formula	space group	method	formation energy referenced to the Fm-3m phases of TlBr and TlCl [meV per atom]
Tl4Br3Cl	Pm-3m	MACE-MPA-0 (machine-learned potential)	3.722